Simulation summary

crystal  space group  functional  result
PdNi₅Co₈Fe₂  #8  EAM (force field)  G_H 60.41 GPa; Hill-averaged Young's modulus 161.7 GPa; maximum phonon frequency at Γ (simulation cell) 315.0 cm⁻¹; excess enthalpy over a mechanical mixture of Pm FeCo₄Pd₃ and Pm FeCo₄Ni₃ 8.125 meV atom⁻¹; Poisson's ratio (Hill) 0.339; longitudinal wave speed c_L in a polycrystal 5.260 km/s
Cu₂NbZr₃  #123  PET-MAD-S 1.6 (machine-learned potential)  G_H 27.09 GPa; Hill-averaged Young's modulus 74.92 GPa; second-order elastic constant C11 129.6 GPa; second-order elastic constant C12 111.2 GPa; second-order elastic constant C13 94.39 GPa; second-order elastic constant C33 112.9 GPa